DFT results

r²SCAN gives Zn2Pt2TaZr (space group Pmmn, #59) a density of 13.15 g/cm^3, a decomposition energy (negative if stable) of 36 meV atom⁻¹, a crystal binding energy relative to isolated atoms of 5.34 eV/atom and an electronic DOS g(EF) of 0.41 per eV per atom.